At the GFN1-xTB (tight binding) level, SnGe7Si4 (P1) (+1.6% biaxial strain in the (001) plane) shows an E_strain of 5.502 meV/atom and a mean in-plane stress σ∥ (positive = tensile) of 2.236 GPa.

At the GGA-PBEsol level, the sodium lithium nitride NaLi2N9 (C2/m) (remark: doubtful: two programs disagree under PBEsol) shows an enthalpy of formation of -0.18 eV atom⁻¹.